* BiS12Sb5Sc2 in P1: r2SCAN+SOC (remark: doubtful: it includes the strain energy of another functional's geometry) energy of mixing from ScBi3S6 and ScSb3S6 in the R-3 structure 0.423 meV/atom
* Bi2S6SbSc in P1: HSE06 (remark: doubtful: it includes the strain energy of another functional's geometry) energy of mixing from ScBi3S6 and ScSb3S6 in the R-3 structure 2.206 meV/atom